Simulation summary

PdPtAs₄ (P2₁/c) by r2SCAN => mass density 9.161 g/cm³, average nearest-neighbor distance 2.449 angstrom, lattice parameter along the a axis 6.019 angstrom, lattice parameter b 6.018 angstrom, length of lattice vector c 6.017 angstrom, β (conventional cell) 90.12 deg
HfZr₃C₃N (Amm2) by PBE => mass density 8.193 g/cm³, average nearest-neighbor distance 2.326 angstrom, lattice parameter along the a axis 3.301 angstrom, lattice parameter b 9.334 angstrom, length of lattice vector c 6.606 angstrom, mean nearest-neighbour (NN) distance of nitrogen for a coordination number of 6 2.341 angstrom
Ca₄Bi₂S (Fmmm) by PBEsol => mass density 4.672 g/cm³, average nearest-neighbor distance 2.814 angstrom, mean nearest-neighbour (NN) distance of sulfur for a coordination number of 4 2.567 angstrom
In₃GaAlPAs₄ (Cm) by r2SCAN => mass density 5.026 g/cm³, average nearest-neighbor distance 2.491 angstrom, lattice parameter along the a axis 21.64 angstrom, lattice parameter b 4.151 angstrom, length of lattice vector c 5.899 angstrom, β (conventional cell) 105.8 deg
SnHfSiO₆ (P2) by PBEsol => mass density 3.889 g/cm³, average nearest-neighbor distance 1.760 angstrom, lattice parameter along the a axis 5.597 angstrom, lattice parameter b 6.310 angstrom, length of lattice vector c 5.710 angstrom, β (conventional cell) 116.9 deg
CsK₃SeS₅ (Cm) by PBEsol => mass density 2.905 g/cm³, average nearest-neighbor distance 2.585 angstrom, lattice parameter along the a axis 10.06 angstrom, lattice parameter b 7.381 angstrom, length of lattice vector c 7.538 angstrom, β (conventional cell) 90.89 deg
ScIn3AlGaN6 (Cm) by PBEsol => mass density 5.768 g/cm³, average nearest-neighbor distance 1.999 angstrom, lattice parameter along the a axis 12.44 angstrom, lattice parameter b 3.385 angstrom, length of lattice vector c 8.045 angstrom, β (conventional cell) 104.3 deg
HfZrTi2O8 (Cm) by PBEsol => mass density 5.417 g/cm³, average nearest-neighbor distance 1.958 angstrom, lattice parameter along the a axis 10.81 angstrom, lattice parameter b 3.875 angstrom, length of lattice vector c 7.742 angstrom, β (conventional cell) 111.1 deg
MgZn₃O₄ (Cm) by PBE => mass density 4.801 g/cm³, average nearest-neighbor distance 1.991 angstrom, lattice parameter along the a axis 10.54 angstrom, lattice parameter b 6.568 angstrom, length of lattice vector c 7.744 angstrom, β (conventional cell) 132.7 deg
Ga₆As₂SbP₃ (Cm) by PBEsol => mass density 4.878 g/cm³, average nearest-neighbor distance 2.392 angstrom, lattice parameter along the a axis 20.59 angstrom, lattice parameter b 3.964 angstrom, length of lattice vector c 6.531 angstrom, β (conventional cell) 90.03 deg
CuAu-ordered AlGaN₂ by PBEsol => mass density 4.744 g/cm³, average nearest-neighbor distance 1.908 angstrom, mean nearest-neighbour (NN) distance of gallium for a coordination number of 4 1.947 angstrom, mean nearest-neighbour (NN) distance of aluminum for a coordination number of 4 1.895 angstrom
Ba₂TiNbO₆ (Fm3̄m) by PBEsol => mass density 6.488 g/cm³, average nearest-neighbor distance 2.177 angstrom, lattice parameter along the a axis 8.060 angstrom, mean nearest-neighbour (NN) distance of barium for a coordination number of 12 2.850 angstrom
Ga₅P₂NAs₂ (Pm) by PBE => mass density 4.780 g/cm³, average nearest-neighbor distance 2.252 angstrom, lattice parameter along the a axis 6.632 angstrom, lattice parameter b 3.841 angstrom, length of lattice vector c 15.81 angstrom, β (conventional cell) 97.83 deg
KPb₃ (Pm3̄m) by PBEsol => mass density 8.941 g/cm³, average nearest-neighbor distance 3.514 angstrom, lattice parameter along the a axis 4.969 angstrom, mean nearest-neighbour (NN) distance of potassium for a coordination number of 12 3.514 angstrom, mean nearest-neighbour (NN) distance of lead for a coordination number of 12 3.514 angstrom
Ta4Nb2AsPC4 (Cm) by r2SCAN => mass density 10.37 g/cm³, average nearest-neighbor distance 2.205 angstrom, lattice parameter along the a axis 11.27 angstrom, lattice parameter b 5.999 angstrom, length of lattice vector c 5.793 angstrom, β (conventional cell) 119.6 deg
Al₃Si (P6₃/mmc) by PBE => mass density 2.814 g/cm³, average nearest-neighbor distance 2.796 angstrom, lattice parameter along the a axis 5.629 angstrom, length of lattice vector c 4.689 angstrom, mean nearest-neighbour (NN) distance of silicon for a coordination number of 12 2.829 angstrom
Sc2TiSiO7 (Cm) by LDA => mass density 3.521 g/cm³, average nearest-neighbor distance 1.767 angstrom, lattice parameter along the a axis 6.353 angstrom, lattice parameter b 8.571 angstrom, length of lattice vector c 4.913 angstrom, β (conventional cell) 101.5 deg
half-Heusler HfPtGe by PBEsol => mass density 12.99 g/cm³, average nearest-neighbor distance 2.646 angstrom, mean nearest-neighbour (NN) distance of hafnium for a coordination number of 4 2.646 angstrom
SnHfGeSiO₈ (Pmmm) by PBE => mass density 6.650 g/cm³, average nearest-neighbor distance 1.945 angstrom, lattice parameter along the a axis 3.022 angstrom, lattice parameter b 6.563 angstrom, length of lattice vector c 6.621 angstrom
TaW₂ZrSe₆S₂ (Pm) by r2SCAN+D3(BJ) => mass density 7.635 g/cm³, average nearest-neighbor distance 2.510 angstrom, lattice parameter along the a axis 5.906 angstrom, lattice parameter b 3.381 angstrom, length of lattice vector c 12.83 angstrom, β (conventional cell) 90.50 deg
Si₄Ge₃C (P4̄3m) by r2SCAN => mass density 3.944 g/cm³, average nearest-neighbor distance 2.152 angstrom, lattice parameter along the a axis 5.243 angstrom, mean nearest-neighbour (NN) distance of carbon for a coordination number of 4 2.024 angstrom, mean nearest-neighbour (NN) distance of germanium for a coordination number of 4 2.363 angstrom
MgZnSc₂Al₂O₈ (Imm2) by PBEsol => mass density 4.019 g/cm³, average nearest-neighbor distance 1.959 angstrom, lattice parameter along the a axis 5.853 angstrom, lattice parameter b 6.058 angstrom, length of lattice vector c 8.427 angstrom, mean nearest-neighbour (NN) distance of aluminum for a coordination number of 6 1.950 angstrom
Ga₄TaNb₃O₁₆ (I4̄2m) by PBEsol => mass density 5.657 g/cm³, average nearest-neighbor distance 1.964 angstrom, lattice parameter along the a axis 5.394 angstrom, length of lattice vector c 20.07 angstrom, mean nearest-neighbour (NN) distance of niobium for a coordination number of 6 1.972 angstrom, mean nearest-neighbour (NN) distance of tantalum for a coordination number of 6 1.972 angstrom
Al2In2Sb3As (Cmm2) by PBEsol => mass density 4.986 g/cm³, average nearest-neighbor distance 2.616 angstrom, lattice parameter along the a axis 8.784 angstrom, lattice parameter b 8.818 angstrom, length of lattice vector c 6.224 angstrom, mean nearest-neighbour (NN) distance of indium for a coordination number of 4 2.760 angstrom
Sn₅GeN₈ (Pm) by r2SCAN => mass density 5.840 g/cm³, average nearest-neighbor distance 1.977 angstrom, lattice parameter along the a axis 8.645 angstrom, lattice parameter b 3.376 angstrom, length of lattice vector c 8.724 angstrom, β (conventional cell) 119.6 deg
Sn4CuAu3 (P-3m1) by PBE => mass density 10.35 g/cm³, average nearest-neighbor distance 2.766 angstrom, lattice parameter along the a axis 4.364 angstrom, length of lattice vector c 10.99 angstrom, mean nearest-neighbour (NN) distance of copper for a coordination number of 8 2.755 angstrom, mean nearest-neighbour (NN) distance of gold for a coordination number of 8 2.868 angstrom
Sr₃CdF₈ (Pm3̄m) by PBEsol => mass density 4.791 g/cm³, average nearest-neighbor distance 2.415 angstrom, lattice parameter along the a axis 5.675 angstrom, mean nearest-neighbour (NN) distance of cadmium for a coordination number of 8 2.393 angstrom, mean nearest-neighbour (NN) distance of strontium for a coordination number of 8 2.479 angstrom
Pt₄Ni₂Si₃ (Amm2) by PBE => mass density 13.29 g/cm³, average nearest-neighbor distance 2.377 angstrom, lattice parameter along the a axis 3.562 angstrom, length of lattice vector c 6.434 angstrom, mean nearest-neighbour (NN) distance of nickel for a coordination number of 12 2.653 angstrom
ScHfZr₃AlN₂ (P3m1) by PBEsol => mass density 6.827 g/cm³, average nearest-neighbor distance 2.453 angstrom, lattice parameter along the a axis 3.225 angstrom, length of lattice vector c 14.91 angstrom, mean nearest-neighbour (NN) distance of hafnium for a coordination number of 3 2.221 angstrom, mean nearest-neighbour (NN) distance of zirconium for a coordination number of 3 2.255 angstrom
Mg₂Zn₂Te₃Se (R3m) by PBEsol => mass density 4.591 g/cm³, average nearest-neighbor distance 2.618 angstrom, lattice parameter along the a axis 4.326 angstrom, length of lattice vector c 42.91 angstrom, mean nearest-neighbour (NN) distance of selenium for a coordination number of 4 2.580 angstrom, mean nearest-neighbour (NN) distance of tellurium for a coordination number of 4 2.693 angstrom
Nb₆GaGe (Pm3̄) by r2SCAN => mass density 8.497 g/cm³, average nearest-neighbor distance 2.624 angstrom, lattice parameter along the a axis 5.152 angstrom, mean nearest-neighbour (NN) distance of germanium for a coordination number of 12 2.872 angstrom, mean nearest-neighbour (NN) distance of gallium for a coordination number of 12 2.889 angstrom
Ga10SbP7As2 (Pm) by PBEsol => mass density 4.610 g/cm³, average nearest-neighbor distance 2.372 angstrom, lattice parameter along the a axis 6.789 angstrom, lattice parameter b 3.933 angstrom, length of lattice vector c 16.15 angstrom, β (conventional cell) 97.96 deg